Calculated properties

Calculations on the zirconium–carbon complex (ZrAl–CAl) in sapphire (aluminum(III) oxide) (charge -1, spin 1/2, about C1 symmetry, nucleus: O with 1 C at 1.28 Å and 3 Al at 1.90 to 2.23 Å, 1.28 Å from the atom with the most spin) with DD-PBE0 on HSE06 geometries (remark: this charge is never the stable one) yield an isotropic hyperfine interaction with the oxygen-17 nucleus of -10.6 MHz, a ¹⁷O anisotropic hfi parameter (A∥ − a)/2 of -15.9 MHz and a site spin magnetisation (Voronoi-cell integration) of 0.081 electrons. With PBEsol on HSE06 geometries, we obtain for the boron–aluminum complex (BSi–AlSi) in tetragonal hafnium(IV) silicate (HfSiO4) [I4_1/amd] (charge -1, spin 1/2, about Cs symmetry, nucleus: O with 1 B at 1.45 Å and 2 Hf at 2.13 to 2.25 Å, 2.5 Å from the atom with the most spin, mean of 2 alike) an isotropic hyperfine interaction with the oxygen-17 nucleus of -3.04 MHz, a ¹⁷O anisotropic hfi parameter (A∥ − a)/2 of -15.1 MHz, a quadrupolar coupling constant χ of oxygen-17 of -3.03 MHz and a site spin magnetisation (Voronoi-cell integration) of 0.097 electrons. With DD-PBE0 on HSE06 geometries, we obtain for a zinc dopant on a lanthanum site (ZnLa) in hexagonal lanthanum sesquioxide (charge -2, spin 1/2, about Cs symmetry, nucleus: O with 4 La at 2.35 to 2.41 Å, 3.75 Å from the atom with the most spin) (remark: this charge is never the stable one) an isotropic hyperfine interaction with the oxygen-17 nucleus of -6.97 MHz, a ¹⁷O anisotropic hfi parameter (A∥ − a)/2 of -3.45 MHz, a quadrupolar coupling constant χ of oxygen-17 of -0.22 MHz and a site spin magnetisation (Voronoi-cell integration) of 0.052 electrons. With DFT-HSE06, we obtain for a cobalt dopant on a zirconium site (CoZr) in monoclinic zirconium(IV) oxide (charge -1, spin 2, about C1 symmetry, nucleus: O with 1 Co at 2.11 Å and 3 Zr at 2.15 to 2.27 Å, 2.11 Å from the atom with the most spin) an isotropic hyperfine interaction with the oxygen-17 nucleus of -10.9 MHz, a ¹⁷O anisotropic hfi parameter (A∥ − a)/2 of -3.85 MHz, a quadrupolar coupling constant χ of oxygen-17 of -1.56 MHz, a η_EFG of 0.29, a site spin magnetisation (Voronoi-cell integration) of 0.101 electrons and a spin-up minus spin-down s occupation in the atom's PAW sphere of 0.006 electrons. Calculations on the scandium–sodium complex (ScTi–NaSr) in antiferrodistortive strontium titanium trioxide (charge -1, spin 1/2, about C1 symmetry, nucleus: O with 2 Ti at 1.92 to 2.01 Å and 2 Sr at 2.65 to 2.71 Å, 2.7 Å from the atom with the most spin) with PBEsol on HSE06 geometries (remark: this charge is never the stable one; some of the distortion may be the host's own) yield an isotropic hyperfine interaction with the oxygen-17 nucleus of -3.13 MHz, a ¹⁷O anisotropic hfi parameter (A∥ − a)/2 of -8.71 MHz, a quadrupolar coupling constant χ of oxygen-17 of -1.27 MHz and a site spin magnetisation (Voronoi-cell integration) of 0.055 electrons. With DD-PBE0 on HSE06 geometries, we obtain for the magnesium–carbon complex (MgHf–CO) in monoclinic hafnium(IV) oxide [P2_1/c] (charge 0, spin 1, on the O site with 3 Hf at a mean 2.08 Å, about C1 symmetry, nucleus: O with 4 Hf at 2.10 to 2.28 Å, 2.59 Å from the atom with the most spin) (remark: the ground state is unsure) an isotropic hyperfine interaction with the oxygen-17 nucleus of -13.3 MHz, a ¹⁷O anisotropic hfi parameter (A∥ − a)/2 of -3.10 MHz, a quadrupolar coupling constant χ of oxygen-17 of -0.96 MHz and a site spin magnetisation (Voronoi-cell integration) of 0.045 electrons. With r2SCAN on HSE06 geometries, we obtain for a vanadium dopant on a germanium site in rutile germanium(IV) oxide [P4_2/mnm] (charge -1, spin 1, about D2h symmetry, nucleus: O with 2 Ge at 1.84 Å and 1 V at 1.97 Å, 1.97 Å from the atom with the most spin, mean of 2 alike) (remark: in a test radical the isotropic part was over 25% off the all-electron value) an isotropic hyperfine interaction with the oxygen-17 nucleus of 3.44 MHz and a ¹⁷O anisotropic hfi parameter (A∥ − a)/2 of 0.91 MHz. Calculations on a cobalt dopant on a hafnium site (CoHf) in hafnium zirconate (HfZrO4) [Pc] (polar orthorhombic phase, Hf and Zr in alternate (001) planes, charge -1, spin 2, about C1 symmetry, nucleus: O with 1 Co at 1.86 Å, 1 Hf at 2.19 Å and 1 Zr at 2.23 Å, 1.86 Å from the atom with the most spin) with r2SCAN on HSE06 geometries (remark: in a test radical the isotropic part was over 25% off the all-electron value) yield an isotropic hyperfine interaction with the oxygen-17 nucleus of -21.4 MHz and a ¹⁷O anisotropic hfi parameter (A∥ − a)/2 of 3.04 MHz. With DD-PBE0 on HSE06 geometries, we obtain for the titanium–sodium complex (TiMg–NaMg) in magnesium monoxide (MgO) (charge -1, spin 1, about C2v symmetry, nucleus: O with 5 Mg at 2.03 to 2.10 Å and 1 Ti at 2.20 Å, 2.2 Å from the atom with the most spin, mean of 2 alike) an isotropic hyperfine interaction with the oxygen-17 nucleus of 1.00 MHz, a ¹⁷O anisotropic hfi parameter (A∥ − a)/2 of 1.64 MHz, a quadrupolar coupling constant χ of oxygen-17 of -0.20 MHz and a site spin magnetisation (Voronoi-cell integration) of 0.055 electrons. Calculations on a chlorine dopant on an oxygen site (ClO) in bixbyite yttrium sesquioxide (charge 0, spin 1/2, about C1 symmetry, nucleus: O with 4 Y at 2.21 to 2.28 Å, 4.18 Å from the atom with the most spin) with PBEsol on HSE06 geometries yield an isotropic hyperfine interaction with the oxygen-17 nucleus of -12.1 MHz, a ¹⁷O anisotropic hfi parameter (A∥ − a)/2 of -3.21 MHz, a quadrupolar coupling constant χ of oxygen-17 of -0.91 MHz and a site spin magnetisation (Voronoi-cell integration) of 0.061 electrons. With DFT-HSE06, we obtain for the oxygen–oxygen complex (OP–OP) in indium monophosphide (InP) (charge +1, spin 1/2, about Cs symmetry, nucleus: O with 4 In at 2.27 to 2.43 Å, part of the defect, 2.43 Å from the atom with the most spin) (remark: this charge is never the stable one) an isotropic hyperfine interaction with the oxygen-17 nucleus of -107 MHz, a ¹⁷O anisotropic hfi parameter (A∥ − a)/2 of -9.38 MHz, a quadrupolar coupling constant χ of oxygen-17 of 1.67 MHz, a η_EFG of 0.12, a site spin magnetisation (Voronoi-cell integration) of 0.086 electrons and a spin-up minus spin-down s occupation in the atom's PAW sphere of 0.012 electrons. With DFT-HSE06, we obtain for a cadmium dopant on a gallium site (CdGa) in β-gallium sesquioxide [C2/m] (charge +1, spin 1, on the Ga site with 6 O at a mean 2.00 Å, about Cs symmetry, nucleus: O with 3 Ga at 1.88 to 2.04 Å and 1 Cd at 2.20 Å, 2.78 Å from the atom with the most spin, mean of 2 alike) an isotropic hyperfine interaction with the oxygen-17 nucleus of -9.27 MHz, a ¹⁷O anisotropic hfi parameter (A∥ − a)/2 of -9.16 MHz, a quadrupolar coupling constant χ of oxygen-17 of -2.11 MHz, a η_EFG of 0.16, a site spin magnetisation (Voronoi-cell integration) of 0.105 electrons and a spin-up minus spin-down s occupation in the atom's PAW sphere of 0.003 electrons.